{"formula": "Cr1 V1", "sg": "Pm3̄m, No. 221", "xc": "LDA", "calculated energy gap [eV]": 0.00}